Compound  Case  Theory  Remark  Equilibrium trap charge state with EF at Ev of Si [e]  Defect charge state with the Fermi level at the Si conduction band edge [e]
Si monovacancy near the interface between Si2N2O and Si(001)  site with 4 bonded Si neighbours, 2.1 Å into Si from interface 2  HSE  one site in one model; shallow levels aren't counted  1  0.00
N_Si point defect near the HfO2/Si(001) interface  8.2 Å inside the Si from interface 2, where its bottom (001) surface meets HfO2  r²SCAN  one site in one model; shallow levels aren't counted  1  -1